First-principles data

rhombohedral Si₂O₃Cl₂ (space group R3̄, no. 148) by r²SCAN+rVV10 → splitting of the top two valence bands 0.00 eV